Task: estimate the r²SCAN result for Rb5AuI4 (space group I4/mmm).
Answer: V/N 49 Å³ per atom